Simulation summary

Q: What does PBEsol give for a neutral O vacancy in Zr6NO (space group P-31c) (32-atom cell)?
A: The density of electronic states g(E) within roughly 0.4 eV on either side of the Fermi level is 0.772 states/eV per atom.

Q: What does HSE06 give for C substituting for N (CN) (site 5 of 5) in Ga4Al2N5As (space group P3m1, no. 156) (1 in 15)?
A: The density of electronic states g(E) within roughly 0.4 eV on either side of the Fermi level is 0.032 states/eV per atom.

Q: What does r2SCAN give for YLuSb2O8 (space group C2)?
A: The harmonic average of the effective mass of holes over crystal directions is 3.389 m_0, the shear modulus (VRH average) is 83.94 GPa, the Young's modulus E in the Hill approximation is 214.7 GPa, the Poisson's ratio (Hill) is 0.279, the aggregate compressional wave velocity VP is 6.159 km/s and the polycrystalline transverse sound velocity is 3.411 km/s.

Q: What does PBEsol+DMFT give for Cu substituting for Ga (CuGa) in zinc-blende GaN (1 in 16)?
A: The maximum PM-phase persistent d-shell moment is 0.591 μB and the largest instantaneous d-electron local moment is 0.944 μB.

Q: What does r²SCAN+D3(BJ) give for a neutral missing S atom (VS) (site 2 of 5) in HfSn3S5Se3 (space group Pm, no. 6) (36-atom cell)?
A: The average outward movement of the atoms coordinating the defect site is 0.358 angstrom and the maximum host-atom displacement is 0.452 angstrom.

Task: estimate the PET-OMat-S (machine-learned potential) result for BeAg2SiSe4 (space group I-4, no. 82).
Answer: shear modulus (VRH average) 19.93 GPa, Young's modulus E in the Hill approximation 53.44 GPa, elastic stiffness c11 80.69 GPa, elastic stiffness c12 48.41 GPa, elastic stiffness c13 45.83 GPa and elastic stiffness c33 66.00 GPa

Q: What does LDA give for a freestanding sheet of WMoS2Se2?
A: The computed largest spacing between adjacent energy levels near the Fermi level is 1.496 eV and the computed occupied-unoccupied gap is 1.496 eV.

Q: What does r2SCAN give for a neutral missing Ga atom (VGa) (site 3 of 3) in Ga3AlN3P (space group Pm, no. 6) (32-atom cell, from the pure elements)?
A: The E_form is 2.0 eV.

Q: What does MS-B86bl give for TiPtCu4 (space group F-43m, no. 216) (remark: doubtful: it includes the strain energy of another functional's geometry)?
A: The E_form is -0.3 eV atom⁻¹.

Task: estimate the r2SCAN result for Pt3Cu5 (space group Cmmm).
Answer: unit cell dimension a 7.224 angstrom, length of lattice vector b 7.592 angstrom and cell length c 3.799 angstrom

Task: estimate the mBJ result for a neutral missing F atom (VF) in isokite (CaMgPO4F) (32-atom cell).
Answer: cell spin magnetic moment 1 μB and highest spin moment of any atom 0.051 μB

Q: What does r2SCAN give for MnPt2Al (space group P4/mmm, no. 123) (remark: not the ground state)?
A: The magnetization M is 1.1 μ_B/atom.

Task: estimate the PBEsol result for Ga substituting for Zn in TiNbZn4 (space group F-43m) (1 in 16).
Answer: density of electronic states g(E) within roughly 0.4 eV on either side of the Fermi level 0.919 states/eV per atom

Q: What does r2SCAN give for the (100) Cs2MgSnTe4 surface (space group I-42m, no. 121) (13.6 Å film)?
A: The ionization potential is 5.5 eV.

Task: estimate the PBEsol result for the (10-11) surface of V2Mo3 (space group R-3m) (3.6 Å film).
Answer: density of electronic states g(E) within roughly 0.2 eV on either side of the Fermi level 1.583 states/eV per atom

Task: estimate the HSE12 result for the (11-20) Pb3Sn2Se5 surface (space group R-3m, no. 166) (4.3 Å film).
Answer: ionization potential 5.1 eV

Task: estimate the r2SCAN result for Mg substituting for Ni (MgNi) in delta-Al3Ni2 (1 in 12).
Answer: density of electronic states g(E) within roughly 0.4 eV on either side of the Fermi level 0.251 states/eV per atom

Task: estimate the LDA result for P substituting for Se (P_{Se}) (site 3 of 4) in a sheet of VPtSe4 (3.12% P) (remark: doubtful: the moment doesn't fit the electron count, so bands are partly filled on this k-mesh).
Answer: cell spin magnetic moment 6.685 μB and highest spin moment of any atom 1.158 μB

Q: What does HSE06 give for Co2Pd2Ni5 (space group C2/m, no. 12) (remark: doubtful: the cell isn't fully relaxed)?
A: The mean atomic volume is 13 A^3/atom.

Q: What does PBEsol give for MnPt3 (space group P63/mmc)?
A: The density of electronic states g(E) within roughly 0.4 eV on either side of the Fermi level is 0.902 states/eV per atom, the spin polarization ratio near the Fermi energy is 37.46 % and the highest spin moment of any atom is 3.702 μB.
When MnPt3 (Cu3Au type, Pm-3m) is measured, the ordered moment is 3.6 μB (for Mn, 77 K, neutron diffraction and magnetization).

Q: What does HSE06 give for the (10-10) surface of Sc3AgAl3Ge2 (space group P-62m) (11.7 Å film)?
A: The density of electronic states g(E) within roughly 0.2 eV on either side of the Fermi level is 0.403 states/eV per atom.

Task: estimate the r²SCAN+D4 result for the (010) surface of La6P5S (space group C2/m) (6.3 Å film).
Answer: WF 3.1 eV

Q: What does HSE12 give for the (0001) hexagonal close-packed Sn surface (10.7 Å film)?
A: The computed band gap Eg is 0.0 eV.
Experiment gives bulk Sn (α, Fd-3m) a band gap of 0.0 eV (0 K).

Q: What does HSE06 give for the (100) ordered ZrIn0.5Al0.5 surface (space group I-4m2, no. 119) (8.3 Å film) (remark: doubtful: it includes the strain energy of another functional's geometry)?
A: The E_surf is 1.7 J/m².